First-principles data

CsCuO (space group Cmcm) | RPBE+D3 | energy of formation: -0.86 eV per atom
BiScO3 (space group R3c) | GGA-PBE | energy of formation: -2.34 eV per atom
MnZnTe2 (space group P-4m2) | GGA-PBEsol (remark: not the ground state) | energy of formation: -0.12 eV per atom
TiSn4S10 (space group P-3m1) | PBE+D3(BJ) | energy of formation: -0.68 eV per atom
In5GaN6 (space group Cm) | GGA-PBEsol (remark: doubtful: it includes the strain energy of another functional's geometry) | energy of formation: -0.07 eV per atom
ZrGeSiO6 (space group P2) | SCAN | energy of formation: -2.74 eV per atom
CuSbOSe (space group R3m) | SevenNet-0 (machine-learned potential) | energy of formation: -0.45 eV per atom
CrWN2 (space group P-3m1) | GGA-PBEsol (remark: doubtful) | energy of formation: -0.53 eV per atom
NiCu (space group Cmmm) | WC | energy of formation: 0.06 eV per atom
YB6 (space group Pm-3m) | WC | energy of formation: -0.40 eV per atom
PbCdTe2 (space group P3m1) | PET-OMat-S (machine-learned potential) | energy of formation: -0.33 eV per atom
ordered Ge0.4375Si0.5625 (space group P3m1) | GGA-PBE | energy of formation: 0.03 eV per atom